DFT results

compound, symmetry, method, remark, energy of mixing from ScTaGa and HfTaGa in the P4/nmm structure [meV/atom]
HfSc3Ta4Ga4, "I4mm, tetragonal", DFT-r2SCAN, doubtful, 10.71
HfScTa2Ga2, Imma, DFT-PBEsol, doubtful, 17.08